DFT results

Formula; Space group; System; Method; Remark; Result
zinc blende BP; -; biaxially strained by +3% in the (001) plane; GGA-PBEsol; -; "total energy per atom referenced to zero strain 23.54 meV atom⁻¹; average of the two in-plane principal stresses (tension taken as positive) 10.51 GPa"
HfZr2CN2; No. 156; biaxially strained by -3% in the (11-20) plane; PET-OMAD-S (machine-learned potential); -; "total energy per atom referenced to zero strain 34.17 meV atom⁻¹; average of the two in-plane principal stresses (tension taken as positive) -16.13 GPa"
ZnBi2Te4; -; freestanding sheet, under an in-plane biaxial strain of +3.6%; GGA-PBE; -; "total energy per atom referenced to zero strain 15.50 meV atom⁻¹; avg. in-plane σ_2D (tension > 0) 2.784 N/m"
A15 Ta3Au; Pm-3n; -1.5% biaxial strain in the (110) plane; SevenNet-0 (machine-learned potential); -; "total energy per atom referenced to zero strain 4.627 meV atom⁻¹; average of the two in-plane principal stresses (tension taken as positive) -2.753 GPa"
LaAgZn; P-6m2; +2% uniaxial strain along [11-20], other dimensions held; PET-MAD-S 1.6 (machine-learned potential); -; "total energy per atom referenced to zero strain 2.903 meV atom⁻¹; longitudinal stress in uniaxial tension (+) or compression (−) 1.971 GPa"
Sn3Pb3Si2; P3m1; +2% uniaxial strain along [1-100]; HSE; doubtful: it includes the strain energy of another functional's geometry; total energy per atom referenced to zero strain 1.655 meV atom⁻¹
Ga4InN5; No. 166; under biaxial strain of +1% in the (0001) plane, other dimensions fixed; PET-OMat-S (machine-learned potential); -; "total energy per atom referenced to zero strain 3.265 meV atom⁻¹; average of the two in-plane principal stresses (tension taken as positive) 4.882 GPa"
InGaSeTe; No. 8; biaxially strained by -1.5% in the (100) plane; PBE+D3(BJ); -; "total energy per atom referenced to zero strain 3.593 meV atom⁻¹; average of the two in-plane principal stresses (tension taken as positive) -1.243 GPa"
WO3; No. 129; ε = +3% along [110], all other strain components zero; GGA-PBE; -; "total energy per atom referenced to zero strain 19.74 meV atom⁻¹; longitudinal stress in uniaxial tension (+) or compression (−) 14.41 GPa"
tetragonal ZrO2; -; uniaxial strain ε = +3% along [110]; MACE-MPA-0 (machine-learned potential); -; "total energy per atom referenced to zero strain 12.38 meV atom⁻¹; longitudinal stress in uniaxial tension (+) or compression (−) 11.20 GPa"
Co5AgCu2; Pm; +0.8% biaxial strain in the (100) plane; EAM (force field); -; "total energy per atom referenced to zero strain 0.977 meV atom⁻¹; average of the two in-plane principal stresses (tension taken as positive) 1.602 GPa"
MoSeTe; -; freestanding sheet, in-plane uniaxial ε = +1.5%, ⊥ shortest lattice translation, other dimensions kept constant; PET-OMat-S (machine-learned potential); -; "total energy per atom referenced to zero strain 2.186 meV atom⁻¹; 2D uniaxial stress σ (positive in tension) 1.338 N/m"
Cd2MgSeTe2; P3m1; +2% biaxial strain in the (0001) plane, other dimensions held; GGA-PBE; -; "total energy per atom referenced to zero strain 6.304 meV atom⁻¹; average of the two in-plane principal stresses (tension taken as positive) 1.587 GPa"
L12 LaSn3; No. 221; uniaxial strain ε = +2.25% along [001]; r²SCAN; -; "total energy per atom referenced to zero strain 1.716 meV atom⁻¹; longitudinal stress in uniaxial tension (+) or compression (−) 0.926 GPa"
AlB3N4; No. 6; uniaxial strain ε = +2% along [100]; GFN1-xTB (tight binding); -; "total energy per atom referenced to zero strain 3.554 meV atom⁻¹; longitudinal stress in uniaxial tension (+) or compression (−) 7.144 GPa"
LiCuTi4S8; F-43m; +2% uniaxial strain along [111]; r²SCAN; -; "total energy per atom referenced to zero strain 2.289 meV atom⁻¹; longitudinal stress in uniaxial tension (+) or compression (−) 2.051 GPa"
Fe3NiO4; No. 47; under biaxial strain of +2% in the (001) plane, other dimensions fixed; PET-OMat-S (machine-learned potential); -; "total energy per atom referenced to zero strain 8.801 meV atom⁻¹; average of the two in-plane principal stresses (tension taken as positive) 6.537 GPa"
hexagonal-diamond Ge; -; biaxially strained by +2.4% in the (0001) plane; Tersoff (force field); -; "total energy per atom referenced to zero strain 14.25 meV atom⁻¹; average of the two in-plane principal stresses (tension taken as positive) 4.030 GPa"
In6P5As; No. 21; biaxially strained by +2.4% in the (001) plane; SevenNet-0 (machine-learned potential); -; "total energy per atom referenced to zero strain 8.051 meV atom⁻¹; average of the two in-plane principal stresses (tension taken as positive) 1.909 GPa"
InGaN2; No. 115; biaxially strained by -3% in the (001) plane; GGA-PBE; -; "total energy per atom referenced to zero strain 15.32 meV atom⁻¹; average of the two in-plane principal stresses (tension taken as positive) -6.100 GPa"
KYAg10; No. 191; uniaxial strain ε = -1.6% along [1-100]; PET-OMAD-S (machine-learned potential); -; "total energy per atom referenced to zero strain 1.347 meV atom⁻¹; longitudinal stress in uniaxial tension (+) or compression (−) -1.363 GPa"
HfZr3O8; No. 115; uniaxial strain ε = +2.4% along [110]; r²SCAN; -; "total energy per atom referenced to zero strain 8.439 meV atom⁻¹; longitudinal stress in uniaxial tension (+) or compression (−) 10.33 GPa"
W3Ag2; Fmmm; -1.2% biaxial strain in the (100) plane; EAM (force field); -; "total energy per atom referenced to zero strain 4.191 meV atom⁻¹; average of the two in-plane principal stresses (tension taken as positive) -3.367 GPa"
TaSi5C6; No. 156; under biaxial strain of -2.4% in the (11-20) plane, other dimensions fixed; PET-OMat-S (machine-learned potential); -; "total energy per atom referenced to zero strain 21.95 meV atom⁻¹; average of the two in-plane principal stresses (tension taken as positive) -13.87 GPa"